DFT results

Formula & Symmetry & Functional & Absorption of a small sphere in water (400 to 700 nm) [μm²/μm³] & Absorption of a small sphere in water (700 to 1350 nm) [μm²/μm³] \\
\hline
La₂Pd₂GeP & No. 187 & r2SCAN meta-GGA & 17 & 7.3 \\